Computed values

With DFT (PBEsol), we obtain for a substitutional Cl impurity at the Se site (Cl_Se) (site 2 of 2) in Y5SbSe4 (C2/m) (1 in 20) (remark: doubtful) a ΔE_sub of 1.15 eV.
With r2SCAN+SOC, we obtain for a substitutional Br impurity at the Cl site (Br_Cl) in a sheet of GaTaOCl4 (1 in 16) a ΔE_sub of 0.40 eV.
Calculations on a substitutional Al impurity at the Ga site (Al_Ga) in Ti-Mo-Ga compound TiMoGa (I4mm) (1 in 9) with DFT (PBEsol) yield a ΔE_sub of 0.16 eV.
Calculations on a substitutional Hg impurity at the In site (Hg_In) in indium chromium oxide (InCrO2) (R-3m) (1 in 7) with r2SCAN meta-GGA (remark: doubtful: it includes the strain energy of another functional's geometry) yield a ΔE_sub of 1.01 eV.
Calculations on a substitutional Ge impurity at the Si site (Ge_Si) in wurtz-stannite CdCu2SiS4 (1 in 4) with DFT-LDA (remark: doubtful: it includes the strain energy of another functional's geometry) yield a ΔE_sub of 0.92 eV.
Calculations on a substitutional Pb impurity at the Zn site (Pb_Zn) (6-fold site) in zinc molybdenum oxide (Zn2Mo3O8) (P6_3mc) (1 in 4) with HSE06 hybrid DFT (remark: doubtful: this method may have relaxed the cell to another structure than the given one) yield a ΔE_sub of 0.92 eV.
With r2SCAN+rVV10, we obtain for a substitutional Cu impurity at the In site (Cu_In) (6-fold site) in indium selenide (In3Se4) (R-3m) (1 in 12) (remark: doubtful) a ΔE_sub of 0.59 eV.
With r2SCAN+D3(BJ)-ATM+SOC, we obtain for a substitutional Ge impurity at the As site (Ge_As) in Y4SbAsSe2 (P2/m) (1 in 4) (remark: doubtful: it includes the strain energy of another functional's geometry) a ΔE_sub of 1.15 eV.
Calculations on a substitutional Cu impurity at the Pd site (Cu_Pd) (site 2 of 4) in Pd-Ag-Sn compound Pd9AgSn2 (P4/mmm) (1 in 18) with r2SCAN meta-GGA yield a ΔE_sub of 0.21 eV.
With DFT-LDA, we obtain for a substitutional Sn impurity at the Al site (Sn_Al) (5-fold site) in calcium platinum aluminum silicide (Ca2Pt4Al3Si) (P-4m2) (1 in 12) (remark: doubtful: it includes the strain energy of another functional's geometry) a ΔE_sub of 0.96 eV.
Calculations on a substitutional Ge impurity at the Bi site (Ge_Bi) (5-fold site) in Sr-Pd-Bi compound SrPd2Bi2 (P-1) (1 in 12) with DFT (PBEsol) yield a ΔE_sub of -0.32 eV.
With r2SCAN meta-GGA, we obtain for Sc substituting for Hf in Hf2Pt9Zn (P4/mmm) (1 in 8) a ΔE_sub of 0.16 eV.